Simulation summary

gas-phase dissociative ionization e⁻ + GaCl(NEtMe) → Ga(NEtMe) + Cl⁺ + 2 e⁻
functional: r2SCAN-D4//ωB97X-D3(BJ)
remark: not checked against measurements
reaction threshold energy from thermochemistry at 0 K: 15.70 eV